Simulation summary

Within SOGGA, Ga5Al3P8 (Amm2) (-3% uniaxial strain along [001], other dimensions held) is found to have an energy relative to the unstrained cell of 7.916 meV/atom and a uniaxial stress, positive in tension of -4.093 GPa.

Within MACE-MPA-0 (machine-learned potential), IrNi₅ (P6̄2m) (+1.5% biaxial strain parallel to (0001)) is found to have an energy relative to the unstrained cell of 7.013 meV/atom and a mean in-plane stress, positive in tension of 6.219 GPa.

Within PET-OMat-S (machine-learned potential), cobalt phosphoselenide (P2₁/c) (+1.2% biaxial strain parallel to (100)) is found to have an energy relative to the unstrained cell of 4.415 meV/atom and a mean in-plane stress, positive in tension of 3.826 GPa.

Ta6CrMo5 (Immm) (-1.5% biaxial strain in the (010) plane) was studied in CHGNet 0.3.0 (machine-learned potential), where its energy relative to the unstrained cell equals 4.064 meV/atom and its mean in-plane stress, positive in tension equals -2.446 GPa.

Within r²SCAN, zincblende zinc selenide (F4̄3m) (shear strain of +2.4% between the [110] and [001] directions) is found to have an energy relative to the unstrained cell of 1.684 meV/atom and a shear stress of 0.993 GPa.

Within CHGNet 0.3.0 (machine-learned potential), NiAg₂CuO₄ (P2/m) (-0.5% biaxial strain parallel to (001)) is found to have an energy relative to the unstrained cell of 0.209 meV/atom and a mean in-plane stress, positive in tension of -0.570 GPa.

Within r²SCAN, CrCo3S4 (P-43m) (+2% biaxial strain in the (001) plane, other dimensions held) is found to have an energy relative to the unstrained cell of 6.441 meV/atom and a mean in-plane stress, positive in tension of 3.299 GPa.

Within MACE-MPA-0 (machine-learned potential), IrCo₅ (P6̄2m) (shear strain of +1.2% between the [11̄00] and [0001] directions) is found to have an energy relative to the unstrained cell of 0.439 meV/atom and a shear stress of 1.013 GPa.

Within PBEsol, In₃PAsSb (Pm) (under uniaxial strain of -1.2% in the [100] direction) is found to have an energy relative to the unstrained cell of 0.895 meV/atom and a uniaxial stress, positive in tension of -0.812 GPa.

36H-silicon carbide (shear strain of +6.75% between the [0001] and [112̄0] directions) was studied in r²SCAN, where its energy relative to the unstrained cell equals 25.50 meV/atom and its shear stress equals 11.65 GPa.

MgRhCo₂C (P4/mmm) (+2.25% biaxial strain parallel to (001)) was studied in r²SCAN (remark: doubtful), where its energy relative to the unstrained cell equals 12.90 meV/atom and its mean in-plane stress, positive in tension equals 7.825 GPa.

InGaAs2 (P3m1) (+1.6% biaxial strain in the (10-10) plane) was studied in OFR2, where its energy relative to the unstrained cell equals 3.985 meV/atom and its mean in-plane stress, positive in tension equals 1.914 GPa.

Within PET-OMat-S (machine-learned potential), Ti7Ni6 (R-3m) (+1.5% biaxial strain in the (0001) plane, other dimensions held) is found to have an energy relative to the unstrained cell of 6.537 meV/atom and a mean in-plane stress, positive in tension of 4.836 GPa.

Within EAM (force field), Ti₂FePd₉ (P4/mmm) (shear strain of +3% between the [001] and [100] directions) is found to have an energy relative to the unstrained cell of 2.625 meV/atom and a shear stress of 1.858 GPa.

Within PET-MAD-S 1.6 (machine-learned potential), Pd₁₀InHgSe₂ (I4/mmm) (-1% biaxial strain parallel to (001)) is found to have an energy relative to the unstrained cell of 1.527 meV/atom and a mean in-plane stress, positive in tension of -1.483 GPa.

MnAu6Ag2 (C2/m) (+2.4% biaxial strain in the (100) plane) was studied in PET-OMat-S (machine-learned potential), where its energy relative to the unstrained cell equals 8.404 meV/atom and its mean in-plane stress, positive in tension equals 3.229 GPa.

Within rMS-RPBEl, CuAu-ordered copper indium sulfide (P4̄m2) (-1.6% biaxial strain parallel to (001)) is found to have an energy relative to the unstrained cell of 3.972 meV/atom and a mean in-plane stress, positive in tension of -1.614 GPa.

Within r²SCAN, chalcopyrite cadmium germanium arsenide (ε_biax = -3.6% in the (100) plane, all other strains zero) (remark: doubtful) is found to have an energy relative to the unstrained cell of 30.97 meV/atom.

Hg3Zn4Te7 (R3m) (-4.5% biaxial strain in the (0001) plane, other dimensions held) was studied in PBEsol, where its energy relative to the unstrained cell equals 46.07 meV/atom and its mean in-plane stress, positive in tension equals -5.788 GPa.

Within PET-OMAD-S (machine-learned potential), BaMgCu (P4/nmm) (ε_biax = +2% in the (001) plane, all other strains zero) is found to have an energy relative to the unstrained cell of 4.373 meV/atom and a mean in-plane stress, positive in tension of 1.164 GPa.

CdI2-type hafnium diselenide (shear strain of +3.38% between the [112̄0] and [11̄00] directions) was studied in MACE-MPA-0+D3(BJ) (machine-learned potential), where its energy relative to the unstrained cell equals 4.275 meV/atom and its shear stress equals 1.693 GPa.

Cd3Zn3Se5Te (P3m1) (-0.8% biaxial strain in the (0001) plane) was studied in r²SCAN, where its energy relative to the unstrained cell equals 1.196 meV/atom and its mean in-plane stress, positive in tension equals -0.777 GPa.

SiSn (P3̄m1) (under uniaxial strain of +2% in the [112̄0] direction) was studied in GFN1-xTB (tight binding), where its energy relative to the unstrained cell equals 2.003 meV/atom and its uniaxial stress, positive in tension equals 1.228 GPa.

La₂Pt₄InSi₃ (P4̄m2) (-1% biaxial strain parallel to (001)) was studied in MACE-MPA-0 (machine-learned potential), where its energy relative to the unstrained cell equals 1.230 meV/atom and its mean in-plane stress, positive in tension equals -0.993 GPa.

Within mBEEF, Sr₂MgH₆ (P3̄m1) (+2% [112̄0] uniaxial strain, lateral dimensions fixed) is found to have an energy relative to the unstrained cell of 1.141 meV/atom and a uniaxial stress, positive in tension of 1.710 GPa.

Within MS-B86bl, InAl3Sb3As (P3m1) (+1% biaxial strain in the (11-20) plane) is found to have an energy relative to the unstrained cell of 1.791 meV/atom and a mean in-plane stress, positive in tension of 1.022 GPa.

Ta₆V₂Pd (Immm) (under uniaxial strain of +1% in the [010] direction) was studied in SevenNet-0 (machine-learned potential) (remark: doubtful: it relaxed to a cell whose proportions differ from the given one's by over 8%), where its energy relative to the unstrained cell equals 0.336 meV/atom and its uniaxial stress, positive in tension equals 0.631 GPa.

Ag7Cu (P4/mmm) (+2% biaxial strain in the (110) plane) was studied in MACE-MPA-0 (machine-learned potential), where its energy relative to the unstrained cell equals 2.824 meV/atom and its mean in-plane stress, positive in tension equals 1.210 GPa.

Within PET-OMAD-S (machine-learned potential), Mg4SiGeO8 (F-43m) (-1.5% biaxial strain in the (001) plane) is found to have an energy relative to the unstrained cell of 4.550 meV/atom and a mean in-plane stress, positive in tension of -5.113 GPa.

Li₈SnGeO₈ (Amm2) (shear strain of +1.5% between the [010] and [001] directions) was studied in PET-MAD-S 1.6 (machine-learned potential), where its energy relative to the unstrained cell equals 0.263 meV/atom and its shear stress equals 0.597 GPa.

FeCoPd₆ (P4/mmm) (-1.5% biaxial strain parallel to (001)) was studied in rVV10, where its energy relative to the unstrained cell equals 3.858 meV/atom and its mean in-plane stress, positive in tension equals -2.700 GPa.

Within PBEsol, PbCdSTe (R3m) (-1.5% biaxial strain parallel to (0001)) is found to have an energy relative to the unstrained cell of 3.325 meV/atom and a mean in-plane stress, positive in tension of -1.341 GPa.